We ran RPBE//rev-vdW-DF2 on H2 adsorbed on Ru(0001) precovered with 2.5 (EtCp) per nm² (1.59 nm² cell) (remark: the same calculation in rev-vdW-DF2 missed its lab check on clean surfaces; an adsorbed state may be short-lived; only a state on top of the layer, and a chemisorbed one may have been missed) and found that its surface binding energy of the adsorbate, E_b (negative if bound) is 0.04 eV.

We ran PBEsol at r2SCAN's lattice on a Si-on-C antisite defect neighboring an O interstitial defect (Si_C–O_i) in 4H-SiC (4H polytype, charge +2, C1 symmetry, local vibrational mode: the highest of 5, mostly of atoms other than the defect's O and Si, in a phonon gap) (remark: its lab check passed, but had no case like this) and found that its harm. freq. is 701 cm-1.

We ran r2SCAN ΔSCF on r2SCAN+rVV10 geometries on a Ti atom (bonded to 4 F, and to 2 O of the surface) of intact adsorbed TiF4 on amorphous SiO2 with 4.1 OH per nm² (coverage 0.69 per nm²) (remark: not checked against measurements; one small patch, and a learned potential made the glass; the surface is metastable, as it has a lower form; less sure, as electrons probably drifted into a level that the hole pulls down; less sure for a transition metal in a compound) and found that its Ti 2p3/2 chemical shift referenced to the titanium atom bonded to 4 F in the free TiF4 molecule is -1.86 eV and its screening contribution to the Ti 2p3/2 binding energy shift with respect to Ti bound to 4 F atoms in gaseous TiF4 is -1.38 eV.

When solid Zr(C9H20N3)2Cl2 (C9H20N3 has SMILES CCN=C([N-]C(C)(C)C)N(C)C) (molecular crystal, space group P21/c, 4 formula units per primitive cell, an ordered model of a disordered crystal) is calculated with rev-vdW-DF2 (remark: this method missed its lab check on differences between like compounds; this functional's sublimation energies depend on the pseudopotentials), the static sublimation energy without vibrational contributions is 161.3 kJ mol⁻¹, the enthalpy of sublimation at 298 K, estimated as the static sublimation energy minus 2RT is 156.3 kJ mol⁻¹, the cohesive energy of the crystal relative to unrelaxed molecules is 171.8 kJ mol⁻¹ and the energy change on relaxing an isolated molecule from its crystal geometry is -10.5 kJ mol⁻¹.